Calculated properties

Within HISS, a neutral Sn vacancy (6-fold site) in Ru3Sn2S2 (R-3m) (28-atom cell) is found to have a mean density of states in a window of roughly ±0.4 eV centred on E_F of 0.462 states/eV per atom.
Within r2SCAN, the point defect S_C^0 (next to 6 Zr) in HfZrCS (P-3m1) (supercell of 32 atoms) is found to have a mean density of states in a window of roughly ±0.4 eV centred on E_F of 0.264 states/eV per atom.
In substituting for Pd (next to 2 Pd, 6 Ru and 4 Ta) in Ta2Ru3Pd3 (Pmmm) (1 in 12) was studied in HSE06, where its mean density of states in a window of roughly ±0.4 eV centred on E_F equals 0.458 states/eV per atom.
Within HSE06, a neutral O vacancy (2-fold site) in RuAgO3 (Pmmm) (30-atom cell) is found to have a mean density of states in a window of roughly ±0.4 eV centred on E_F of 0.303 states/eV per atom.
Within r2SCAN+SOC, the point defect Au_Cu in Pd6CuAs (C2/m) (site fraction 1/4) is found to have a mean density of states in a window of roughly ±0.4 eV centred on E_F of 0.725 states/eV per atom.
The point defect Ga_i^0 in Mg2GaGe (P21/m) (supercell of 32 atoms) was studied in r2SCAN, where its mean density of states in a window of roughly ±0.4 eV centred on E_F equals 0.256 states/eV per atom.
Within OFR2, Ir7Ga (Fm-3m) is found to have a mean density of states in a window of roughly ±0.4 eV centred on E_F of 0.839 states/eV per atom.
The point defect W_Ru in RuO2 (Pa-3) (site fraction 1/8) was studied in AM05, where its mean density of states in a window of roughly ±0.4 eV centred on E_F equals 0.620 states/eV per atom.
The point defect Mn_Cu (site 1 of 4) in PdAu2Cu4Sn5 (P3m1) (site fraction 1/12) was studied in SOGGA, where its mean density of states in a window of roughly ±0.4 eV centred on E_F equals 0.434 states/eV per atom, its spin polarization P close to the Fermi level equals -3.69 % and its largest local magnetic moment (spin contribution) equals 3.076 μB.
The point defect Ta_Nb^0 in TiTa4NbC6 (P3m1) (supercell of 48 atoms) was studied in PBEsol, where its mean density of states in a window of roughly ±0.4 eV centred on E_F equals 0.319 states/eV per atom.
Within r2SCAN+SOC, the point defect In_Mg in Mg2Sc3Hf (P4/mmm) (site fraction 1/8) is found to have a mean density of states in a window of roughly ±0.4 eV centred on E_F of 0.951 states/eV per atom.
Within rVV10, the point defect Ti_Ru^0 (site 1 of 3) in Ti4Ru5Si (P4/mmm) (supercell of 40 atoms) is found to have a mean density of states in a window of roughly ±0.4 eV centred on E_F of 0.408 states/eV per atom.